First-principles data

Within r2SCAN on HSE06 geometries, a Ga vacancy (V_Ga) in cubic gallium arsenide (charge -1, spin 1, about C3v symmetry, nucleus: Ga with 4 As at 2.46 to 2.48 Å, 2.46 Å from the atom with the most spin, mean of 6 alike) (remark: probably depends on the cell's size; the isotropic part lacks core polarization; in a test radical the isotropic part was over 25% off the all-electron value) is found to have an isotropic hf interaction constant a of ⁶⁹Ga of -5.44 MHz and a ⁶⁹Ga anisotropic hyperfine parameter b (A∥ = a + 2b) of 3.65 MHz.